DFT (LDA) predicts that the (110) surface of HgF2 in Fm-3m (21.5 Å film) has a theoretical band gap of 0.77 eV.